r2SCAN+rVV10, for the best-conducting or the mean polarisation gives trigonal Mg2Ga2N in P-3m1 a lowest plasmon energy for the most conductive or the average polarisation of 12.88 eV.
r2SCAN, for the best-conducting or the mean polarisation predicts that hexagonal Pd2SbPo in P-6m2 has a lowest plasmon energy for the most conductive or the average polarisation of 14.15 eV.
r2SCAN, for the best-conducting or the mean polarisation gives monoclinic LiCuS4 in P2/m a lowest plasmon energy for the most conductive or the average polarisation of 2.47 eV.
r2SCAN+rVV10, for the best-conducting or the mean polarisation predicts that ThHfZr2N4 in R3m has a lowest plasmon energy for the most conductive or the average polarisation of 3.00 eV.
r2SCAN+rVV10, for the best-conducting or the mean polarisation predicts that trigonal AgAuTe2 in P-3m1 has a lowest plasmon energy for the most conductive or the average polarisation of 13.86 eV.
r2SCAN, for the best-conducting or the mean polarisation gives orthorhombic LuGe2 in Cmcm a lowest plasmon energy for the most conductive or the average polarisation of 16.43 eV.
PBEsol, for the best-conducting or the mean polarisation predicts that tetragonal BaCaHg in I4mm (wavelength: 532, thickness: 10) has a lowest plasmon energy for the most conductive or the average polarisation of 6.87 eV.
r2SCAN, for the best-conducting or the mean polarisation predicts that tetragonal Sc2Fe3Si5 in P4/mnc (remark: above a zero of ε1 at 0.60 eV that is too damped to count) has a lowest plasmon energy for the most conductive or the average polarisation of 19.74 eV.
PBEsol, for the best-conducting or the mean polarisation predicts that C49 ZrSi2 (wavelength: 633, thickness: 10) (remark: above a zero of ε1 at 0.78 eV that is too damped to count) has a lowest plasmon energy for the most conductive or the average polarisation of 17.93 eV.
r2SCAN, for the best-conducting or the mean polarisation gives hexagonal Zr5Pb3Sb in P63/mcm (remark: above a zero of ε1 at 0.65 eV that is too damped to count) a lowest plasmon energy for the most conductive or the average polarisation of 15.96 eV.
PBEsol, for the best-conducting or the mean polarisation predicts that cubic MgHfRh2 in Fm-3m (wavelength: 633, thickness: 10) (remark: above a zero of ε1 at 2.07 eV that is too damped to count) has a lowest plasmon energy for the most conductive or the average polarisation of 15.46 eV.
r2SCAN, for the best-conducting or the mean polarisation gives orthorhombic Sr3CaTl2N2 in Amm2 (wavelength: 830, thickness: 10) a lowest plasmon energy for the most conductive or the average polarisation of 10.30 eV.